Calculated properties

| formula | space group | system | method | result |
|---|---|---|---|---|
| orthorhombic V4Cr8B16H | Cmm2 | spin-paired calculation | DFT (r2SCAN) | formation energy -0.51 eV atom⁻¹ |
| HfO2: monoclinic HfO2 with 2 F and 1 N added, and 2 O removed, in charge state −1, structure 41f65e | - | - | PBEsol | E − E_initial -0.98 eV |